DFT results

Formula	System	Functional	Remark	D_0 [eV]
the gas-phase dissociation MoMeF3 → MoF3 + CH3	-	PBE0-D3(BJ)//ωB97X-D3(BJ)	not checked against measurements	2.26
gas-phase dissociation OtBu → tBu + O	parent molecule: tert-butoxyl radical	r²SCAN-D4//ωB97X-D3(BJ)	not checked against measurements	3.90